Ba2Sr2Ti2Se5S3 (P1) was studied in LDA (remark: doubtful: it includes the strain energy of another functional's geometry), where its energy of mixing ΔE_mix (reference states: BaSrTiS4 and BaSrTiSe4, both in space group P21/m) equals 0.383 meV/atom.